According to GGA-PBEsol, RhCo4Ag (space group P-6) (+4.5% biaxial strain in the (10-10) plane) has an average DOS within approximately ±0.2 eV of the Fermi level of 0.987 states/eV per atom, a near-EF spin polarization of -69.28 % and a largest atomic spin magnetic moment of 1.899 Bohr magnetons.
According to r2SCAN+rVV10, K2AgNbS4 (space group Fddd) has a hole eff. mass (directional harmonic avg.) of 1.433 m0.